Q: What does PBEsol give for HfTi3S4O4 (Cmmm) (remark: doubtful: it includes the strain energy of another functional's geometry)?
A: The mixing enthalpy with respect to Cmmm HfTi3O8 and Cmmm HfTi3S8 is 121.3 meV per atom.

Q: What does WC give for Ti3HfS7O (Amm2, No. 38) (remark: doubtful: the cell and its end members may not have kept one structure)?
A: The mixing enthalpy with respect to Cmmm HfTi3O8 and Cmmm HfTi3S8 is 63.72 meV per atom.